CeRhPb in P-62m, neutral Rh vacancy (next to 6 Ce and 3 Pb), 27-atom cell by PBEsol => mean outward displacement of first-shell atoms from the defect site 0.011 Å, maximum host-atom displacement 0.143 Å
Ti3VN4 in Cmmm, neutral V vacancy, 32-atom cell by r2SCAN => mean outward displacement of first-shell atoms from the defect site 0.070 Å, maximum host-atom displacement 0.121 Å
Cr3K2O10 in #14, neutral vacancy on the oxygen sublattice (V_O) (site 4 of 10), periodic cell with 60 atoms by PBEsol => mean outward displacement of first-shell atoms from the defect site 0.976 Å, maximum host-atom displacement 0.995 Å
Cd3Zn5Se8 in Pmm2, neutral Cd vacancy (site 3 of 3), 32-atom cell by r2SCAN => mean outward displacement of first-shell atoms from the defect site -0.170 Å, maximum host-atom displacement 0.172 Å
Pt5YMg4 in #123, neutral vacancy on the platinum sublattice (V_Pt) (site 1 of 3), periodic cell with 40 atoms by r2SCAN => mean outward displacement of first-shell atoms from the defect site 0.010 Å, maximum host-atom displacement 0.033 Å
bismuth triselenide (Bi2Se3) in #11, neutral vacancy on the bismuth sublattice (V_Bi) (site 1 of 2), periodic cell with 40 atoms by r2SCAN => mean outward displacement of first-shell atoms from the defect site -0.427 Å, maximum host-atom displacement 2.436 Å
BiTl2YS4 in #10, neutral sulfur-on-bismuth antisite defect (S_Bi), periodic cell with 32 atoms by r2SCAN => mean outward displacement of first-shell atoms from the defect site 0.026 Å, maximum host-atom displacement 0.428 Å
In3Ag8Sr3 in #12, neutral vacancy on the silver sublattice (V_Ag) (6-fold site), periodic cell with 28 atoms by r2SCAN => mean outward displacement of first-shell atoms from the defect site 0.012 Å, maximum host-atom displacement 0.188 Å
NbTi3O8 in Pmm2, neutral Nb-on-Ti antisite (site 1 of 3), 24-atom cell by r2SCAN => mean outward displacement of first-shell atoms from the defect site 0.021 Å, maximum host-atom displacement 0.080 Å
Al3Ga2In2Sb7 in #1, neutral antimony-on-aluminum antisite defect (Sb_Al) (site 2 of 3), periodic cell with 28 atoms by r2SCAN => mean outward displacement of first-shell atoms from the defect site 0.262 Å, maximum host-atom displacement 0.369 Å
AuIr3Ca2Ge4 in #115, neutral vacancy on the gold sublattice (V_Au), periodic cell with 40 atoms by r2SCAN => mean outward displacement of first-shell atoms from the defect site -0.274 Å, maximum host-atom displacement 0.281 Å
GaNi3LaB in #162, neutral nickel-on-boron antisite defect (Ni_B), periodic cell with 36 atoms by r2SCAN => mean outward displacement of first-shell atoms from the defect site 0.240 Å, maximum host-atom displacement 0.248 Å